Calculated properties

According to LAK + a Boltzmann-Landauer line model, a polycrystalline CsCl-type RhAl interconnect line with a 1 nm nonconducting liner (trench twice as deep as wide, 295 K, diffuse walls, grains as long as the conductor is wide) (remark: not checked against measurements; some of the line model's inputs missed their lab checks; the grain boundaries' resistance may not be converged) has a per-length wire resistance in a 8 nm wide trench of 11300 Ω/μm, a per-length wire resistance in a 10 nm wide trench of 5120 Ω/μm, a per-length wire resistance in a 15 nm wide trench of 1330 Ω/μm, a per-length wire resistance in a 20 nm wide trench of 539 Ω/μm, a per-length wire resistance in a 50 nm wide trench of 36.3 Ω/μm and a per-length wire resistance in a 12 nm wide trench of 2760 Ω/μm.